Computed values

1. ScYAl2O6 (P-3m1): PBE average electron effective mass 0.42 m₀
2. PtSn2S6 (P-3m1): PBE+D3(BJ) average electron effective mass 0.41 m₀
3. Li5TaO5 (C2/m), under uniaxial strain of -0.8% in the [100] direction: optB88-vdW average electron effective mass 0.98 m₀
4. T2-MgAl2C2, -1.6% equibiaxial strain in (11-20): LDA average electron effective mass 0.36 m₀
5. LuSbO4 (P2_12_12): SCAN average electron effective mass 0.37 m₀
6. high tridymite (SiO2), +4.5% shear, axes [1-100] and [11-20]: revPBE+D3(BJ) average electron effective mass 3.36 m₀; vs experiment: SiO2 (amorphous): electron mass 0.5 m_e (film, tunnelling effective mass, thermally grown thin oxide, Fowler-Nordheim tunnelling)
7. otavite (CdCO3), +4.5% equibiaxial strain in (0001): MS2 average electron effective mass 0.50 m₀
8. InGaS3 (C2/m): r²SCAN average electron effective mass 0.12 m₀
9. GeSi13 (R3m), +1% equibiaxial strain in (0001): GFN1-xTB (tight binding) average electron effective mass 0.35 m₀
10. ordered Sc0.5In0.5N (R-3m): PBE average electron effective mass 0.71 m₀
11. BaCaPI (Pmm2): r²SCAN average electron effective mass 0.40 m₀
12. Ce3ZrO8 (P4/mmm): PBE+U+D3(BJ)-ATM (remark: doubtful) average electron effective mass 3.82 m₀
13. B1 KF, under uniaxial strain of -2% in the [001] direction: revPBE+D3(BJ) average electron effective mass 0.56 m₀
14. LiCaP (P-62m), +2% biaxial strain in the (0001) plane: rSCAN average electron effective mass 0.39 m₀
15. Cd5Be2S7 (R3m): PBEsol average electron effective mass 0.18 m₀
16. MgZn2O3 (P3m1), at a pressure of 12 GPa: PBEsol average electron effective mass 0.22 m₀
17. β-LiAlH4, under uniaxial strain of +1% in the [001] direction: LAK average electron effective mass 0.57 m₀
18. ordered Mg0.25Hg0.25Zn0.5Te (P-4m2), -2.25% [100] uniaxial strain, lateral dimensions fixed: PBE average electron effective mass 0.07 m₀
19. ordered Mg0.25Cd0.25Zn0.5O (Pm): r²SCAN average electron effective mass 0.22 m₀
20. CaAsTe3 (R-3): r²SCAN+D3(BJ)-ATM average electron effective mass 0.35 m₀
21. In2Ga2Al3P7 (I-4m2), -3% [001] uniaxial strain, lateral dimensions fixed: PBEsol average electron effective mass 0.34 m₀
22. PbCaSb4O12 (P-31m): r²SCAN average electron effective mass 0.41 m₀
23. ordered MgSn0.5Si0.5N2 (I-4), -1.5% equibiaxial strain in (100): LDA average electron effective mass 0.28 m₀
24. Cd2SSe (R3m), +1.5% biaxial strain in the (0001) plane, other dimensions held: WC average electron effective mass 0.07 m₀